{"formula": "SiFI₂* ⟶ SiFI* + I* at the Si-terminated (011) facet of PtSi (lattice constants b < a < c)", "xc": "RPBE//rev-vdW-DF2", "remark": "not checked against measurements", "reaction energy relative to isolated adsorbed species, without coadsorbate interactions [eV]": -0.25}
{"formula": "SiCl₃N(CH₃)₂_ads → N(CH₃)₂_ads + SiCl₃_ads step on the Ru/Si-terminated surface of CsCl-type RuSi(110)", "xc": "harmonic transition-state theory on optB88-vdW//rev-vdW-DF2", "remark": "the same calculation in rev-vdW-DF2 missed its lab check on barriers; only an estimate, as no saddle converged", "lg(k_fwd/s⁻¹) at 200 °C": -1.2, "lg(k_fwd/s⁻¹) at 300 °C": 1.0, "lg(k_fwd/s⁻¹) at 400 °C": 2.5, "log10 of the reverse rate constant in s⁻¹ at 300 °C, per site at unit coverages": -2.9, "base-10 logarithm of the reactive sticking coefficient at 300 °C": -9.7}
{"formula": "the gas-phase dissociative ionization e⁻ + TaCl2(OMe) → TaCl2⁺ + OCH3 + 2 e⁻", "xc": "B2GP-PLYP-D3(BJ)//ωB97X-D3(BJ)", "remark": "not checked against measurements", "thermodynamic threshold (T = 0 K) [eV]": 12.89}
{"formula": "α-Al2O3", "sg": "R-3c", "case": "In on Al's site, neutral", "xc": "HSE06 (partly with r2SCAN force constants) + T-matrix", "remark": "not checked against measurements", "phonon-scattering resonance frequency f_res [THz]": 4.2}